[TASK] interstitial O near the interface of nitrided SiO2 on Si(110), 0.4 Å into the amorphous SiO2 from interface 2, bonded to 2 Si at charge 0 (remark: one site in one model; shallow levels aren't counted; the defect moves or rebonds away from this site): stable charge state throughout the Si band gap = 0.00 e